First-principles data

crystal, space group, method, nearest-neighbour bond length d(Np–O) [Å], nearest-neighbour bond length d(Li–O) [Å], nearest-neighbour bond length d(K–O) [Å]
monoclinic K₃LiNp₂O₆, C2/m, DFT (r2SCAN), 2.26, 2.41, 2.68